Simulation summary

crystal	symmetry	system	functional	remark	adsorption energy ΔE_ads of H2 dissociated into neighboring fragments, calculated with r2SCAN [eV]
half-Heusler ZrPtSn	-	(110) surface	r²SCAN	on (110), next to Pt, Sn and Zr	-1.34
MgPtTe	F-43m, No. 216	(110) surface	r²SCAN	on (110), next to Pt	-0.70
HoGa2	Imma	(112) surface	r²SCAN	on (112), next to Ga and Ho	-0.37
MgZn2O3	Cc, No. 9	(010) surface	r²SCAN	on (010), next to O and Zn	-0.49
Zn12TiS13	R3, No. 146	(52-70) surface	r²SCAN	on the first side of (52−70), next to Ti	-0.04
B2 lithium auride	-	(110) surface	r²SCAN	on (110), next to Au	-0.07
YbPtGaAl	Pnma, No. 62	(001) surface	r²SCAN	on (001), nearest to Al and Ga	-0.93
Ti2Te3	R-3, No. 148	(2-1-16) surface	r²SCAN	on (2−1−16), next to Ti	0.55